Computed values

When thermal ALD TiSi₂ from Ti(CH₃)Cl₃ + SiCl₄ + H₂ (in that order) on Si/Ti-terminated C54-TiSi₂(131), a < b < c convention (doses: 10 Pa for 2 s then 100 Pa for 10 s then 100 Pa for 10 s, with 5 s purges) is calculated with a mean-field microkinetic model on rev-vdW-DF2 (worse than guessing on published processes) (remark: this model missed its lab check; growth from the precursor alone may be false; the model has no sink for the precursor's carbon, so any that stays limits growth; saturation is unsure, as dense layers rebuild the surface; by-products leave only because the model's crowding weakens their binding; self-limited growth, off the film's composition), the net growth per cycle (GPC) of Si at 300 °C is 0.74 atoms/nm² and the net growth per cycle (GPC) of Ti at 300 °C is 0.55 atoms/nm².
We ran a mean-field microkinetic model on rev-vdW-DF2 (worse than guessing on published processes) on thermal ALD of ZrSi2 on Si-terminated ZrSi2(021) (axes c < a < b) from ZrCl4, then SiH3CH3 (doses: 10 Pa for 2 s then 100 Pa for 10 s, with 5 s purges) (remark: this model missed its lab check; saturation is unsure, as dense layers rebuild the surface; no growth of ZrSi2, with solid C favoured; that may be false, as this functional puts deposition too far uphill) and found that its net growth per cycle (GPC) of Si at 200 °C is 0.00 atoms/nm², its net growth per cycle (GPC) of Zr at 200 °C is 0.00 atoms/nm², its net growth per cycle (GPC) of Si at 300 °C is 0.00 atoms/nm², its net growth per cycle (GPC) of Zr at 300 °C is 0.00 atoms/nm², its net growth per cycle (GPC) of Si at 400 °C is 0.00 atoms/nm² and its net growth per cycle (GPC) of Zr at 400 °C is 0.00 atoms/nm².